Computed values

In substituting for Mg in MgCu2Zn4 (space group I4/mmm) (1 in 4) was studied in HSE (remark: doubtful: it includes the strain energy of another functional's geometry), where its ΔE_sub equals 0.69 eV.
Within r²SCAN, a neutral Pd-on-Zr antisite in ZrPd3 (space group Pm-3m) (32-atom cell) (remark: doubtful: the average over energy may be far from the value at the Fermi level itself, and can even change the other way) is found to have a density of electronic states g(E) within roughly 0.4 eV on either side of the Fermi level of 0.268 states/eV per atom.